{"compound": "Mg2CdZn2Se5", "space_group": "R3m", "method": "r2SCAN", "theoretical smallest direct gap [eV]": 1.830}